DFT results

- Cr₂Fe₃Ge₂ in R3m, #160: r²SCAN electron occupation of the 4p subshell per germanium atom 3.2, centre of gravity of the occupied Ge 4p states with respect to the Fermi energy -4.14 eV
- Pt3CuAu2 in P-3m1: r²SCAN electron occupation of the 5d subshell per platinum atom 9.1, centre of gravity of the occupied Pt 5d states with respect to the Fermi energy -2.97 eV, electron occupation of the 3d subshell per copper atom 9.7, centre of gravity of the occupied Cu 3d states with respect to the Fermi energy -2.20 eV, electron occupation of the 5d subshell per gold atom 9.7, centre of gravity of the occupied Au 5d states with respect to the Fermi energy -4.24 eV
- KCuMnCl₅ in C2/c, #15: r2SCAN+U+rVV10 electron occupation of the 3p subshell per potassium atom 6.0, normalized first moment of the occupied K 3p projected density of states about the VBM -12.27 eV, electron occupation of the 3d subshell per copper atom 9.4, normalized first moment of the occupied Cu 3d projected density of states about the VBM -2.35 eV, electron occupation of the 3d subshell per manganese atom 5.2, normalized first moment of the occupied Mn 3d projected density of states about the VBM -3.42 eV
- Sc₂ZrGaC in P4/mmm, #123: r²SCAN electron occupation of the 4p subshell per gallium atom 2.8, centre of gravity of the occupied Ga 4p states with respect to the Fermi energy -1.90 eV, electron occupation of the 2p subshell per carbon atom 3.4, centre of gravity of the occupied C 2p states with respect to the Fermi energy -3.04 eV
- InO(OH) (indium oxide hydroxide) in P2₁3, #198: r²SCAN electron occupation of the 5s subshell per indium atom 0.6, normalized first moment of the occupied In 5s projected density of states about the VBM -4.53 eV, electron occupation of the 5p subshell per indium atom 0.7, normalized first moment of the occupied In 5p projected density of states about the VBM -2.85 eV, electron occupation of the 2p subshell per oxygen atom 4.9, normalized first moment of the occupied O 2p projected density of states about the VBM -2.15 eV
- Pd₃SnO₆ in Cmmm, #65: r²SCAN electron occupation of the 2p subshell per oxygen atom 4.9, centre of gravity of the occupied O 2p states with respect to the Fermi energy -5.00 eV
- KCa2Fe4As4F2 in I4/mmm: r²SCAN electron occupation of the 3p subshell per potassium atom 6.0, centre of gravity of the occupied K 3p states with respect to the Fermi energy -14.55 eV, electron occupation of the 3d subshell per iron atom 6.7, centre of gravity of the occupied Fe 3d states with respect to the Fermi energy -2.87 eV, electron occupation of the 4s subshell per arsenic atom 1.7, centre of gravity of the occupied As 4s states with respect to the Fermi energy -11.12 eV
- CsRbSiTeSe₂ in C2/m, #12: r2SCAN+rVV10 electron occupation of the 5p subshell per cesium atom 6.0, normalized first moment of the occupied Cs 5p projected density of states about the VBM -8.17 eV, electron occupation of the 4p subshell per rubidium atom 6.0, normalized first moment of the occupied Rb 4p projected density of states about the VBM -10.75 eV, electron occupation of the 3p subshell per silicon atom 2.3, electron occupation of the 5s subshell per tellurium atom 1.8
- Ti₆CoAl₂ in P-62m, #189: r²SCAN electron occupation of the 3d subshell per titanium atom 2.9, centre of gravity of the occupied Ti 3d states with respect to the Fermi energy -1.25 eV, electron occupation of the 3d subshell per cobalt atom 7.9, centre of gravity of the occupied Co 3d states with respect to the Fermi energy -2.27 eV, electron occupation of the 3p subshell per aluminum atom 2.6, centre of gravity of the occupied Al 3p states with respect to the Fermi energy -2.21 eV
- In₂NCl₂ in C2/m, #12: r2SCAN+rVV10 electron occupation of the 3p subshell per chlorine atom 5.4, normalized first moment of the occupied Cl 3p projected density of states about the VBM -3.61 eV
- Mg6Pd2Au in P42/mnm: r²SCAN electron occupation of the 4d subshell per palladium atom 9.7, centre of gravity of the occupied Pd 4d states with respect to the Fermi energy -3.11 eV, electron occupation of the 5d subshell per gold atom 9.8, centre of gravity of the occupied Au 5d states with respect to the Fermi energy -5.53 eV
- La₂Rh₄Ga₃Sn in P-4m2, #115: r²SCAN electron occupation of the 5d subshell per lanthanum atom 1.9, centre of gravity of the occupied La 5d states with respect to the Fermi energy -2.67 eV, electron occupation of the 4f subshell per lanthanum atom 0.2, centre of gravity of the occupied La 4f states with respect to the Fermi energy -1.76 eV, electron occupation of the 4d subshell per rhodium atom 8.4, centre of gravity of the occupied Rh 4d states with respect to the Fermi energy -2.43 eV
- C₁₃SbN₂H₁₁Br₂ in Cm, #8: r2SCAN+rVV10 electron occupation of the 5s subshell per antimony atom 1.8, normalized first moment of the occupied Sb 5s projected density of states about the VBM -6.97 eV, electron occupation of the 5p subshell per antimony atom 2.0, normalized first moment of the occupied Sb 5p projected density of states about the VBM -2.66 eV, electron occupation of the 4p subshell per bromine atom 5.6, normalized first moment of the occupied Br 4p projected density of states about the VBM -1.13 eV
- MgZnSnO₄ in Imma, #74: r²SCAN electron occupation of the 2p subshell per oxygen atom 5.2, normalized first moment of the occupied O 2p projected density of states about the VBM -2.07 eV
- SrLaAgAu in Amm2, #38: r²SCAN electron occupation of the 5d subshell per gold atom 9.7, centre of gravity of the occupied Au 5d states with respect to the Fermi energy -4.83 eV
- Y₇BiSe₅ in Cmcm, #63: r2SCAN+rVV10 electron occupation of the 4d subshell per yttrium atom 2.2, electron occupation of the 6s subshell per bismuth atom 1.6, centre of gravity of the occupied Bi 6s states with respect to the Fermi energy -11.51 eV, electron occupation of the 6p subshell per bismuth atom 3.7, centre of gravity of the occupied Bi 6p states with respect to the Fermi energy -3.11 eV, electron occupation of the 4p subshell per selenium atom 4.6